| Compound | Symmetry | Case | Method | Calculated minimum vertical band gap [eV] |
|---|---|---|---|---|
| orthorhombic ZnSiN2 | Pna21 | +1% biaxial strain in the (001) plane, other dimensions held | HSE | 5.077 |